Simulation summary

HSE06 hybrid DFT predicts that Tc on the Al site (TcAl) in alpha-Al2O3 (R-3c) (charge +2, spin 1, about C1 symmetry, nucleus: O with 1 Tc at 1.87 Å and 3 Al at 1.91 to 2.11 Å, 1.87 Å from the atom with the most spin) has an oxygen-17 hyperfine interaction tensor eigenvalue closest to zero of 5.38 MHz, an intermediate-magnitude principal value of the ¹⁷O hyperfine tensor of 6.79 MHz, a largest-magnitude principal value of the ¹⁷O hyperfine tensor of -15.9 MHz and a core-polarisation term of the isotropic ¹⁷O HFCC of 4.32 MHz.